DFT results

1. HfZrO4 (space group Pc), La on Zr's site next to W on Hf's site, an ordered alloy: r2SCAN (remark: La_Zr–W_Hf(-7) may not be converged; some electrons of La_Zr–W_Hf(-7) may be the host's own; the host may rearrange around La_Zr–W_Hf(-7); some electrons of W_Hf(-6) may be the host's own; W_Hf(-6) may not be converged; the host may rearrange around W_Hf(-6)) binding energy of the complex ((La_{Zr}–W_{Hf})^7- formed from La_{Zr}^- + W_{Hf}^6-, energy released on pairing) -0.25 eV
2. C14H12FeN2O6 (space group C2/c): r2SCAN+rVV10 exfoliation energy normalised by in-plane area 12.1 meV/Å^2, layer exfoliation energy (ΔE_exf) 11 meV per atom, IE (monolayer) 2.89 eV, single-layer electron affinity 1.77 eV
3. PrOBr (space group P4/nmm), Zr_{Pr} defect: HSE06 (remark: 4f levels left out) (+/0) defect level above the top of the valence band 4.04 eV, (+/0) defect level below the bottom of the conduction band 1.49 eV, (0/-) defect level above the top of the valence band 5.46 eV, (0/-) defect level below the bottom of the conduction band 0.07 eV
4. Ba2BN2F (space group Pnma), Be_{B} defect, in the growth limit that most favours this defect: r2SCAN with HSE06 band edges defect formation energy of the 0 charge state for E_F at the valence band edge 1.90 eV, defect formation energy of the -1 charge state for E_F at the valence band edge 2.91 eV
5. C15 LuFe2 (space group Fd-3m), (100) surface, ending in Lu over 2 Fe and, on the other side, ending in 2 Fe over Lu: r2SCAN γ_avg 1.82 J m⁻², tensile surface stress averaged over both faces and all in-plane directions 1.0 N/m
6. zinc blende InP, phosphorus-vacancy-assisted migration of phosphorus-site nitrogen, singly negative: r2SCAN 3D migration barrier 1.99 eV, maximum saddle-point energy of jumps in which the solute moves 1.99 eV
7. Zn2Si2AsP3 (space group C2), Li_{Zn} defect: r2SCAN with HSE06 band edges (0/-) defect level above the top of the valence band 0.04 eV, (0/-) defect level below the bottom of the conduction band 1.86 eV
8. SrCaMgSbAs (space group Cmc21), C_{Sb} defect: r2SCAN+rVV10 with HSE06 band edges (remark: further charges may be stable) unpaired-electron count n_unp at a net charge of +2 1, unpaired-electron count n_unp at a net charge of 0 1, unpaired-electron count n_unp at a net charge of -1 0.00